Ba2SbBr in R-3m, no. 166; HSE06 (remark: doubtful: two programs disagree under PBEsol); lattice constant c: 23.68 Å
Au4Sn3Sb in I4/mmm, no. 139; PBEsol; electronic density of states near the Fermi level (within about 0.2 eV): 0.436 states/eV per atom
TaW4MoP6 in P3m1, no. 156; r2SCAN-L (remark: doubtful: it includes the strain energy of another functional's geometry); ΔEf: 0.11 eV/atom
Ag2Se in Cmcm; r2SCAN; B0: 28 GPa
W2MoS2Se2Te2 in P3m1, +1.5% biaxial strain in the (0001) plane; r2SCAN+D3(BJ); V/N: 22.2 Å³ per atom
TeSe2 in P-3m1, no. 164; rev-vdW-DF2; ΔEf: -0.02 eV/atom
C7H7N5O2S in P-1, no. 2, at a pressure of 6 GPa; r2SCAN+D3(BJ); maximum distance from H to its first-shell neighbors: 1.081 Å; volumetric strain: -19.28 %
YAlCl6 in C2, no. 5, +2% (001) biaxial strain; r2SCAN+D3(BJ) (remark: doubtful); hole eff. mass (directional harmonic avg.): 1.764 m_0
PdAu2Zn2 in R-3m, no. 166; HSE06; calculated VBM–CBM gap: 0.00 eV
ZrTi4Te10 in P-3m1, no. 164; r2SCAN+D3(BJ); elastic stiffness c33: 41.48 GPa; elastic stiffness c44: 17.03 GPa; Hill-averaged Poisson ratio: 0.220
Mg2Cd2ZnSe5 in P1, no. 1, constrained to the Mg2Cd2ZnS5 lattice; HSE06+BSE; refractive index n at 589 nm with electron-hole interaction: 2.705
SO3 (sulfuric anhydride) in P21/c, no. 14; rev-vdW-DF2; median optical transition energy E_med: 10.13 eV
Ca2SbH in P4/nmm, no. 129; rSCAN (remark: doubtful: it includes the strain energy of another functional's geometry); ΔEf: -1.04 eV/atom
InAl5As4Sb2 in P3m1; PBEsol; V/N: 25.7 Å³ per atom
Hf3TiO2 in C2/m; PBEsol; Debye temperature from elastic wave velocities: 424.8 K
CuAs2O6 in P-1, no. 2, ε = -2.4% along [010], all other strain components zero; vdW-DF; net magnetization: 0.11 Bohr magnetons per atom
Pd6Cu2B in Fm-3m, no. 225, constrained to the Pd6Ag2B lattice; mBEEF; calculated VBM–CBM gap: 0.00 eV
LaFeGa5 in P4/mmm, no. 123, constrained to the UFeGa5 lattice; r2SCAN; electronic density of states near the Fermi level (within about 0.2 eV): 0.453 states/eV per atom
PtPd2In in P4/mmm, no. 123; r2SCAN; lattice parameter a: 4.038 Å; lattice constant c: 3.952 Å; D_calc: 13.47 g/cm^3; average nearest-neighbor distance ⟨dNN⟩: 2.825 Å
Pt7Ni in Fm-3m, no. 225, -1% axial strain in the [111] direction; EAM (force field); V/N: 14.4 Å³ per atom
Ca3Nb2O8 in R-3m, no. 166; PBEsol0; calculated direct gap Eg,dir: 6.413 eV
Nb2NiAs in P21/m, no. 11; r2SCAN; ΔEf: -0.55 eV/atom
PrNi3Ge2 in P6/mmm, no. 191; PBE; lattice parameter a: 5.440 Å; lattice constant c: 3.697 Å
CdMgSe2 in P3m1, no. 156, shear strain of +1.2% between the [11-20] and [1-100] directions; PET-OMat-S+D3(BJ) (machine-learned potential); E_strained − E_unstrained: 0.157 meV/atom; tangential stress: 0.160 GPa
Ag2HfSO6 in Fm-3m, no. 225, at a pressure of 7.5 GPa; PBEsol; conduction-band effective mass: 0.33 m_0
CrV2CN2 in I4/mmm; PBEsol (remark: not the ground state); D_calc: 6.321 g/cm^3; average nearest-neighbor distance ⟨dNN⟩: 1.981 Å; lattice parameter a: 2.873 Å; lattice constant c: 12.34 Å; mean bond length between the V site and its 6 nearest neighbours: 2.043 Å
Ta2TiGe3C6 in P3m1, no. 156; PBEsol+DMFT; largest paramagnetic-state d-shell local moment at long times: 0.060 Bohr magnetons; largest instantaneous d-shell magnetic moment: 1.457 Bohr magnetons; effective mass enhancement: 1.020
Sn4GeSi3 in Cm, no. 8, -0.8% (001) biaxial strain; r2SCAN; V/N: 27.2 Å³ per atom
Mn2SiSe4 in I-42m, no. 121; PBEsol; ΔEf: -0.35 eV/atom
Ga3Al2P3As2 in R3m, no. 160; LDA (remark: doubtful: it includes the strain energy of another functional's geometry); ΔEf: -0.44 eV/atom
Na2HfF6 (sodium hexafluorohafnate) in P-31m, no. 162; PBEsol; conduction-band effective mass: 0.57 m_0
HgAsP in C2, no. 5; HSE06 (remark: doubtful: it includes the strain energy of another functional's geometry); ΔEf: 0.14 eV/atom